First-principles data

## NbSrO₃ [R3̄c]
GGA-PBEsol results
density of states within about 0.2 eV of the Fermi level: 0.264 states/eV per atom

## Nb₂Hf₂C₃ [C2/m]
rev-vdW-DF2 results
density of states within about 0.2 eV of the Fermi level: 0.309 states/eV per atom

## GaBa (112̄0) [P6₃/mmc], 16.8 Å film
r²SCAN results
remark: doubtful
density of states within about 0.2 eV of the Fermi level: 1.050 states/eV per atom

## TiAlN [I-4m2], (100) surface, 4.2 Å film
HSE results
density of states within about 0.2 eV of the Fermi level: 0.489 states/eV per atom

## Sn₂V₄Nb₃ (112̄0) [P3̄m1], 9.0 Å film
r2SCAN+SOC results
density of states within about 0.2 eV of the Fermi level: 1.028 states/eV per atom

## GaAgScLa (110) [F4̄3m], 7.6 Å film
GGA-PBEsol results
density of states within about 0.2 eV of the Fermi level: 1.069 states/eV per atom

## Ni₅Pd (112̄0) [P3̄m1], 7.6 Å film
r²SCAN results
density of states within about 0.2 eV of the Fermi level: 1.026 states/eV per atom
spin polarisation near the Fermi level: -70.05 %
largest spin moment on one atom: 0.967 μB

## NiPt₃W, (010) slab, about 14 Å thick (on the ordered crystal's own axes), with Pd for the outermost Pt
GGA-PBEsol results
density of states within about 0.2 eV of the Fermi level: 0.809 states/eV per atom

## AlIrTcTa (110) [F4̄3m], 6.5 Å film
HSE results
density of states within about 0.2 eV of the Fermi level: 0.403 states/eV per atom

## BiSnInMg (110) [P4mm], 9.7 Å film
MGGAC results
remark: doubtful
density of states within about 0.2 eV of the Fermi level: 0.336 states/eV per atom

## PdIrSi₂ [Pmc2₁]
r²SCAN results
density of states within about 0.2 eV of the Fermi level: 0.194 states/eV per atom

## Hf2Zr7 [P-62m], (10-10) surface, 22.4 Å film
r²SCAN results
density of states within about 0.2 eV of the Fermi level: 1.191 states/eV per atom